compound	system	theory	remark	chemical shift of the O K absorption edge onset vs. the same atom with the defect absent [eV]	O K-edge XAS centroid shift vs. the same atom in the defect-free structure [eV]
amorphous 1:3:2 indium-gallium-zinc oxide	O atom (of a hydroxyl; neighbours Zn at 2.08 Å (which has 5 O), In at 2.27 Å (6 O), In at 2.32 Å (6 O); H at 0.971 Å; 0.97 Å from the defect) at interstitial H (charge +1; as a hydroxyl; nearest metals Zn at 2.4 Å, In at 2.5 Å, In at 2.8 Å, Ga at 2.9 Å and Zn at 2.9 Å)	LAK with a full core hole on r2SCAN geometries	such values missed their lab check; a learned potential made the glass	2.16	0.88
reduced-density amorphous InGaZnO4 (ρ = 4.75 g cm⁻³)	O atom (neighbours Ga at 1.82 Å (which has 3 O), Zn at 1.94 Å (4 O), In at 2.07 Å (5 O); 2.84 Å from the defect) at an O vacancy (charge 0; the missing O was bonded to 2 In and 1 Ga; nearest metals In at 1.7 Å, Ga at 1.7 Å, In at 1.8 Å, Zn at 3.4 Å and In at 3.8 Å)	LAK with a full core hole on r2SCAN geometries	such values missed their lab check; a learned potential made the glass	-0.53	0.15